Compound & Case & Theory & Remark & Result \\
\hline
rutile TiO2 with 1 Dy for Ti and 1 Ta for Ti in 16 formula units & lowest arrangement found, stress-free, space group Cm, the ideal rutile cell's axes a ≤ b, single domain at 0 K and fixed strain & LDA & the same calculation in r2SCAN+rVV10 missed its lab check; the rutile cell can't hold a distortion that may lower it; functionals disagree on how polar it is; the cell is polar, so this may be a frozen ferroelectric's response; undoped rutile TiO2 comes out much too soft & b-axis large-signal dielectric constant κ for a ±1 MV/cm field swing 184; induced polarization along b at 1 MV/cm (stiffer sense) 15.84 μC/cm²; charged energy density for a b-axis field of 1 MV/cm with the dielectrically stiffer polarity 6.66 J/cm³; field-induced polarization at 1 MV/cm along b in the softer sense 16.62 μC/cm²; energy storage density at 1 MV/cm along b, in the softer direction 7.06 J/cm³ \\
perovskite (SrHfO₃)_8 containing 2 substitutional Sn at Hf positions & single stress-free SQS, space group P21/m, pseudocubic axes a ≤ b ≤ c, single-domain response at 0 K and constant strain & LDA & not checked against measurements & differential permittivity along a averaged over fields from −1 to +1 MV/cm 25.4; a-axis polarisation induced by a field of 1 MV/cm 2.16 μC/cm²; energy-storage density W at E = 1 MV/cm (E ∥ a) 1.08 J/cm³ \\
rutile TiO2 with 1 In for Ti and 1 Ta for Ti in 16 formula units & lowest arrangement found, stress-free, space group Cm, the ideal rutile cell's axes a ≤ b, single domain at 0 K and fixed strain & LDA & the same calculation in r2SCAN+rVV10 missed its lab check; the rutile cell can't hold a distortion that may lower it; functionals disagree on how polar it is; the cell is polar, so this may be a frozen ferroelectric's response; undoped rutile TiO2 comes out much too soft & b-axis large-signal dielectric constant κ for a ±1 MV/cm field swing 168; induced polarization along b at 1 MV/cm (stiffer sense) 14.55 μC/cm²; charged energy density for a b-axis field of 1 MV/cm with the dielectrically stiffer polarity 6.35 J/cm³; field-induced polarization at 1 MV/cm along b in the softer sense 14.96 μC/cm²; energy storage density at 1 MV/cm along b, in the softer direction 6.61 J/cm³ \\
TiO₂ in the rutile structure with Ti partially replaced by B and Ta (1 and 1, respectively, in 16 formula units) & energetically most favorable arrangement found, no external stress, P1 space group, axes of the rutile parent cell with a ≤ b, single-domain fixed-cell response at 0 K & PBEsol & the same calculation in r2SCAN+rVV10 missed its lab check; the rutile cell can't hold a distortion that may lower it; the cell is polar, so this may be a frozen ferroelectric's response; undoped rutile TiO2 comes out much too soft & large-signal permittivity along c over ±1 MV/cm 200; electric polarisation induced by a 1 MV/cm field in the less polarisable sense of the c axis 17.01 μC/cm²; stored energy per unit volume at 1 MV/cm applied along c in the stiffer sense 7.52 J/cm³; P_ind (1 MV/cm, c axis, softer polarity) 18.31 μC/cm²; dielectric energy storage density at 1 MV/cm along the more polarizable of the +c and −c directions 8.24 J/cm³ \\
layered Ruddlesden-Popper perovskite Ca₅Hf₄O₁₃ & Cmc2_1 relaxed to zero stress, ideal-RP-cell axes with a ≤ b, single domain, constant strain, 0 K & LDA & not checked against measurements & large-signal permittivity along c over ±1 MV/cm 24.7; P_ind along c (E = 1 MV/cm) 2.10 μC/cm²; stored energy density ∫E dP from 0 to 1 MV/cm along c 1.05 J/cm³ \\
BaTiO₃–BaSnO₃ perovskite superlattice with (001) orientation & 1 and 1 cation planes in turn, stress-free, space group Amm2, pseudocubic axes a ≤ b, single domain at 0 K and fixed strain & r2SCAN+rVV10 with PBEsol's Born charges and ε∞ & this method missed its lab check & out-of-plane dielectric constant between fields of ±1 MV/cm 25.9; change in cross-plane polarization from 0 to 1 MV/cm 2.20 μC/cm²; volumetric energy density on charging to 1 MV cm⁻¹ perpendicular to the layer planes 1.10 J/cm³ \\
perovskite SrZrO3 with 1 Mg for Zr and 2 Nb for Zr in 8 formula units & lowest arrangement found, stress-free, space group P-1, pseudocubic axes a ≤ b ≤ c, single domain at 0 K and fixed strain & r2SCAN+rVV10 with PBEsol's Born charges and ε∞ & not checked against measurements & differential permittivity along a averaged over fields from −1 to +1 MV/cm 45.4; a-axis polarisation induced by a field of 1 MV/cm 3.93 μC/cm²; energy-storage density W at E = 1 MV/cm (E ∥ a) 1.95 J/cm³ \\
anatase TiO₂ co-doped with 1 Sc on Ti and 1 Cl on O sites per 16 formula units & most stable ordering found, relaxed to zero stress, space group Pm, a ≤ b in the parent anatase cell, single domain at 0 K, clamped lattice & r2SCAN+rVV10 with PBEsol's Born charges and ε∞ & this method missed its lab check; the cell is polar, so this may be a frozen ferroelectric's response & b-axis large-signal dielectric constant κ for a ±1 MV/cm field swing 67.6; induced polarisation along the b axis at 1 MV/cm 5.89 μC/cm²; charged energy density for a b-axis field of 1 MV/cm 2.90 J/cm³ \\
layered Ruddlesden-Popper perovskite Ca₄Zr₃O₁₀ & (001) film at +2% biaxial strain, space group Pc, the ideal Ruddlesden-Popper cell's axes a ≤ b, single domain at 0 K and fixed strain & LDA & not checked against measurements; the Ruddlesden-Popper cell can't hold tilts that may lower it & effective dielectric constant perpendicular to the film plane over a ±1 MV/cm field range 22.6; out-of-plane induced polarization at 1 MV/cm (stiffer sense) 1.91 μC/cm²; energy stored per unit volume at a through-thickness field of 1 MV/cm of the stiffer polarity 0.95 J/cm³ \\
rock-salt BaO with 1 Mg for Ba in 16 formula units & stress-free, space group R3m, pseudocubic axes a ≤ b ≤ c, single domain at 0 K and fixed strain & PBEsol & not checked against measurements; the cell is polar, so this may be a frozen ferroelectric's response & large-signal permittivity along c over ±1 MV/cm 49.8; electric polarisation induced by a 1 MV/cm field in the less polarisable sense of the c axis 4.10 μC/cm²; stored energy per unit volume at 1 MV/cm applied along c in the stiffer sense 2.00 J/cm³; P_ind (1 MV/cm, c axis, softer polarity) 4.55 μC/cm²; dielectric energy storage density at 1 MV/cm along the more polarizable of the +c and −c directions 2.28 J/cm³ \\
perovskite (SrZrO₃)_8 containing 1 substitutional Ce at Zr positions & monodomain P-1 crystal, stress-free lattice, a ≤ b ≤ c in the pseudocubic frame, fixed-strain values at 0 K & r2SCAN+rVV10 with PBEsol's Born charges and ε∞ & not checked against measurements & differential permittivity along a averaged over fields from −1 to +1 MV/cm 38.4; a-axis polarisation induced by a field of 1 MV/cm 3.31 μC/cm²; energy-storage density W at E = 1 MV/cm (E ∥ a) 1.65 J/cm³ \\
perovskite BaTiO3 with 1 La for Ba and 1 N for O in 8 formula units & lowest arrangement found, stress-free, space group Cm, pseudocubic axes a ≤ b ≤ c, single domain at 0 K and fixed strain & PBEsol & the same calculation in r2SCAN+rVV10 missed its lab check; seems to include a switch that may be irreversible; the cell is polar, so this may be a frozen ferroelectric's response & b-axis large-signal dielectric constant κ for a ±1 MV/cm field swing 242; induced polarization along b at 1 MV/cm (stiffer sense) 7.68 μC/cm²; charged energy density for a b-axis field of 1 MV/cm with the dielectrically stiffer polarity 3.46 J/cm³; field-induced polarization at 1 MV/cm along b in the softer sense 35.06 μC/cm²; energy storage density at 1 MV/cm along b, in the softer direction 9.55 J/cm³ \\
perovskite-phase BaTiO₃ with Na occupying 1 of the Ba sites and Nb occupying 1 of the Ti sites in 8 formula units & single stress-free SQS, space group R3m, pseudocubic axes a ≤ b ≤ c, single-domain response at 0 K and constant strain & PBEsol & the same calculation in r2SCAN+rVV10 missed its lab check; the cell is polar, so this may be a frozen ferroelectric's response & large-signal permittivity along c over ±1 MV/cm 74.6; electric polarisation induced by a 1 MV/cm field in the less polarisable sense of the c axis 5.12 μC/cm²; stored energy per unit volume at 1 MV/cm applied along c in the stiffer sense 2.41 J/cm³; P_ind (1 MV/cm, c axis, softer polarity) 7.92 μC/cm²; dielectric energy storage density at 1 MV/cm along the more polarizable of the +c and −c directions 4.28 J/cm³ \\
perovskite CaTiO₃:Mg,W (1 Mg_Ti + 1 W_Ti per 8 f.u.) & most stable configuration found, fully relaxed, P1 symmetry, pseudocubic a ≤ b ≤ c, clamped single-domain values at 0 K & PBEsol & the same calculation in r2SCAN+rVV10 missed its lab check; the cell is polar, so this may be a frozen ferroelectric's response; r2SCAN+rVV10 overestimates undoped CaTiO3's permittivity & b-axis large-signal dielectric constant κ for a ±1 MV/cm field swing 151; induced polarization along b at 1 MV/cm (stiffer sense) 13.03 μC/cm²; charged energy density for a b-axis field of 1 MV/cm with the dielectrically stiffer polarity 4.58 J/cm³; field-induced polarization at 1 MV/cm along b in the softer sense 13.59 μC/cm²; energy storage density at 1 MV/cm along b, in the softer direction 4.57 J/cm³ \\
V-substituted TiO₂ (rutile phase, 4 V replacing Ti, 1 Ti vacancy, 16 f.u. cell) & energetically most favorable arrangement found, no external stress, C2 space group, axes of the rutile parent cell with a ≤ b, single-domain fixed-cell response at 0 K & LDA & the same calculation in r2SCAN+rVV10 missed its lab check; functionals disagree on how polar it is; seems to include a switch that may be irreversible; the cell is polar, so this may be a frozen ferroelectric's response; undoped rutile TiO2 comes out much too soft & b-axis large-signal dielectric constant κ for a ±1 MV/cm field swing 194; induced polarization along b at 1 MV/cm (stiffer sense) 14.60 μC/cm²; charged energy density for a b-axis field of 1 MV/cm with the dielectrically stiffer polarity 6.48 J/cm³; field-induced polarization at 1 MV/cm along b in the softer sense 19.59 μC/cm²; energy storage density at 1 MV/cm along b, in the softer direction 6.50 J/cm³ \\
CaTiO₃–CaZrO₃ perovskite superlattice with (111) orientation & 2 and 2 cation planes in turn, stress-free, space group Pc, pseudocubic axes a ≤ b ≤ c, single domain at 0 K and fixed strain & PBEsol & the same calculation in r2SCAN+rVV10 missed its lab check; r2SCAN+rVV10 overestimates undoped CaTiO3's permittivity & out-of-plane dielectric constant between fields of ±1 MV/cm 75.3; polarization change ΔP from a field of 1 MV/cm perpendicular to the layers, in the stiffer sense 6.52 μC/cm²; U at 1 MV/cm along the stacking direction, stiffer polarity 3.22 J/cm³; polarization induced by 1 MV/cm normal to the layers, in the softer sense 6.63 μC/cm²; electrostatic energy density at a field of 1 MV/cm normal to the layers (softer sense) 3.29 J/cm³ \\
SrTiO₃–SrZrO₃ perovskite superlattice with (001) orientation & 3 then 1 cation planes, unstressed, s.g. Pc, a ≤ b in pseudocubic axes, monodomain, 0 K, at constant strain & LDA & the same calculation in r2SCAN+rVV10 missed its lab check; the cell is polar, so this may be a frozen ferroelectric's response; its symmetry isn't settled; omits the quantum motion that keeps real SrTiO3 non-polar & out-of-plane dielectric constant between fields of ±1 MV/cm 102; polarization change ΔP from a field of 1 MV/cm perpendicular to the layers, in the stiffer sense 8.05 μC/cm²; U at 1 MV/cm along the stacking direction, stiffer polarity 3.92 J/cm³; polarization induced by 1 MV/cm normal to the layers, in the softer sense 9.89 μC/cm²; electrostatic energy density at a field of 1 MV/cm normal to the layers (softer sense) 3.20 J/cm³ \\
TiO₂ in the rutile structure with Ti partially replaced by In and W (2 and 1, respectively, in 16 formula units) & energetically most favorable arrangement found, no external stress, P1 space group, axes of the rutile parent cell with a ≤ b, single-domain fixed-cell response at 0 K & r2SCAN+rVV10 with PBEsol's Born charges and ε∞ & this method missed its lab check; the rutile cell can't hold a distortion that may lower it; undoped rutile TiO2 comes out much too soft & large-signal permittivity along c over ±1 MV/cm 195; electric polarisation induced by a 1 MV/cm field in the less polarisable sense of the c axis 15.66 μC/cm²; stored energy per unit volume at 1 MV/cm applied along c in the stiffer sense 7.39 J/cm³; P_ind (1 MV/cm, c axis, softer polarity) 18.77 μC/cm²; dielectric energy storage density at 1 MV/cm along the more polarizable of the +c and −c directions 9.42 J/cm³ \\
perovskite BaZrO3 with 1 N for O and 1 F for O in 8 formula units & lowest arrangement found, stress-free, space group Pmm2, pseudocubic axes a ≤ b ≤ c, single domain at 0 K and fixed strain & PBEsol & not checked against measurements; its symmetry isn't settled & large-signal permittivity along c over ±1 MV/cm 55.8; P_ind along c (E = 1 MV/cm) 4.85 μC/cm²; stored energy density ∫E dP from 0 to 1 MV/cm along c 2.41 J/cm³ \\
Sr₄Ti₃O₁₀ in the Ruddlesden-Popper structure with 4 substitutional Ba on the Sr sublattice per 2-formula-unit cell & lowest-energy arrangement found, stress-free, space group I4/mmm, axes of the ideal Ruddlesden-Popper cell with a ≤ b, single domain at 0 K, clamped strain & LDA & the same calculation in r2SCAN+rVV10 missed its lab check; functionals disagree on whether it's polar & b-axis large-signal dielectric constant κ for a ±1 MV/cm field swing 161; induced polarisation along the b axis at 1 MV/cm 14.14 μC/cm²; charged energy density for a b-axis field of 1 MV/cm 4.80 J/cm³ \\
perovskite-phase SrZrO₃ with La occupying 1 of the Sr sites and N occupying 1 of the O sites in 8 formula units & 0 K clamped monodomain response, lowest-energy atomic arrangement found, zero-stress geometry in Pm, axes apc ≤ bpc ≤ cpc & r2SCAN+rVV10 with PBEsol's Born charges and ε∞ & not checked against measurements; the cell is polar, so this may be a frozen ferroelectric's response & large-signal permittivity along c over ±1 MV/cm 38.4; P_ind along c (E = 1 MV/cm) 3.31 μC/cm²; stored energy density ∫E dP from 0 to 1 MV/cm along c 1.65 J/cm³ \\
anatase TiO₂ co-doped with 1 Zn and 2 Sb on Ti sites per 16 formula units & lowest-energy configuration in the search, zero-stress geometry, symmetry C2, a ≤ b along the parent anatase axes, single-domain crystal at constant strain, 0 K & PBEsol & the same calculation in r2SCAN+rVV10 missed its lab check & b-axis large-signal dielectric constant κ for a ±1 MV/cm field swing 49.5; induced polarization along b at 1 MV/cm (stiffer sense) 4.29 μC/cm²; charged energy density for a b-axis field of 1 MV/cm with the dielectrically stiffer polarity 2.12 J/cm³; field-induced polarization at 1 MV/cm along b in the softer sense 4.30 μC/cm²; energy storage density at 1 MV/cm along b, in the softer direction 2.13 J/cm³ \\
a (111) superlattice of perovskite BaTiO3 and CaTiO3 & 2 and 2 cation planes in turn, stress-free, space group R3, pseudocubic axes a ≤ b ≤ c, single domain at 0 K and fixed strain & r2SCAN+rVV10 with PBEsol's Born charges and ε∞ & this method missed its lab check; the cell is polar, so this may be a frozen ferroelectric's response & out-of-plane dielectric constant between fields of ±1 MV/cm 51.6; polarization change ΔP from a field of 1 MV/cm perpendicular to the layers, in the stiffer sense 3.98 μC/cm²; U at 1 MV/cm along the stacking direction, stiffer polarity 1.94 J/cm³; polarization induced by 1 MV/cm normal to the layers, in the softer sense 4.97 μC/cm²; electrostatic energy density at a field of 1 MV/cm normal to the layers (softer sense) 2.56 J/cm³ \\
perovskite SrZrO₃:In,Nb (1 In_Zr + 1 Nb_Zr per 8 f.u.) & lowest-energy arrangement found, stress-free relaxation, SG P-1, pseudocubic axes chosen so a ≤ b ≤ c, single domain at 0 K with strain fixed & r2SCAN+rVV10 with PBEsol's Born charges and ε∞ & not checked against measurements & differential permittivity along a averaged over fields from −1 to +1 MV/cm 43.4; a-axis polarisation induced by a field of 1 MV/cm 3.76 μC/cm²; energy-storage density W at E = 1 MV/cm (E ∥ a) 1.86 J/cm³ \\